Simulation summary

## MgB2ZrO6 (space group R-3)
MACE-MPA-0 (machine-learned potential) results
volume per atom: 10.3 A^3/atom